When tantalum tungsten molybdenum silicide (TaWMo2Si8) (Cmm2, No. 35) is calculated with DFT-PBE, the mean density of states in a window of roughly ±0.4 eV centred on E_F is 0.240 states/eV per atom.

When Nb5V2C3N4 (Imm2) (-1.2% biaxial strain in the (001) plane) is calculated with DFT-PBEsol, the mean density of states in a window of roughly ±0.4 eV centred on E_F is 0.529 states/eV per atom, the E(ε) − E(0) is 5.722 meV atom⁻¹ and the mean biaxial stress (tension positive) is -7.056 GPa.

We ran PBE+D3(BJ) on SbB2As3 (P-6m2, No. 187) (-1% (0001) biaxial strain) (remark: doubtful) and found that its mean density of states in a window of roughly ±0.4 eV centred on E_F is 0.203 states/eV per atom.

When WTeO6 (Pmma, No. 51) is calculated with r2SCAN+rVV10 (remark: doubtful), the mean density of states in a window of roughly ±0.4 eV centred on E_F is 0.111 states/eV per atom.

When VSi5C6 (P3m1) (no spin) is calculated with DFT-PBEsol, the mean density of states in a window of roughly ±0.4 eV centred on E_F is 0.183 states/eV per atom and the energy difference E − E_FM (reference initialized as FM) is 8.21 meV per V atom.

We ran DFT (LDA) on ScB5P6 (P-62m) and found that its mean density of states in a window of roughly ±0.4 eV centred on E_F is 0.177 states/eV per atom.

We ran DFT (LDA) on vanadium tungsten molybdenum sulfide (V2WMoS8) (Pmm2, No. 25) (remark: doubtful) and found that its mean density of states in a window of roughly ±0.4 eV centred on E_F is 0.458 states/eV per atom.

We ran PBE+D3(BJ) on VReS3Se (P3m1, No. 156) (fixed SnReS3Se cell) and found that its mean density of states in a window of roughly ±0.4 eV centred on E_F is 0.546 states/eV per atom, its spin polarisation of the electronic states near the Fermi level is -13.38 % and its largest single-site spin moment (m_max) is 0.727 μ_B.

When Na2KSe3 (Amm2) (on the lattice of Na2KS3) is calculated with DFT (LDA) (remark: doubtful), the mean density of states in a window of roughly ±0.4 eV centred on E_F is 0.251 states/eV per atom.

We ran DFT (LDA) on pyrite-type palladium disulfide (Pa-3, No. 205) and found that its mean density of states in a window of roughly ±0.4 eV centred on E_F is 0.554 states/eV per atom.

When YInSnMoS8 (I-4m2, No. 119) (under an applied pressure of 1.5 GPa) is calculated with DFT-PBE (remark: doubtful), the mean density of states in a window of roughly ±0.4 eV centred on E_F is 0.161 states/eV per atom.

We ran LAK on hafnium tantalum niobium carbide (Hf6TaNbC8) (C2/m, No. 12) and found that its mean density of states in a window of roughly ±0.4 eV centred on E_F is 0.190 states/eV per atom.

When FeB-type hafnium monosilicide is calculated with PBE+SOC, the mean density of states in a window of roughly ±0.4 eV centred on E_F is 0.264 states/eV per atom.

When gold chromium telluride (AuCrTe2) (P-3m1, No. 164) is calculated with DFT (r2SCAN), the mean density of states in a window of roughly ±0.4 eV centred on E_F is 0.321 states/eV per atom and the largest single-site spin moment (m_max) is 3.566 μ_B.

When tungsten molybdenum rhenium sulfide (W2MoReS8) (P3m1, No. 156) (applied [1-100]–[0001] shear of +3%) is calculated with GFN1-xTB (tight binding) (remark: doubtful: it relaxed to a cell whose proportions differ from the given one's by over 8%), the mean density of states in a window of roughly ±0.4 eV centred on E_F is 0.239 states/eV per atom, the E(ε) − E(0) is 0.375 meV atom⁻¹ and the σ_shear is 0.221 GPa.

When TaWSe2Te2 (P3m1) (+1.5% biaxial strain in the (0001) plane, other dimensions held) is calculated with DFT-PBEsol (remark: doubtful), the mean density of states in a window of roughly ±0.4 eV centred on E_F is 0.440 states/eV per atom.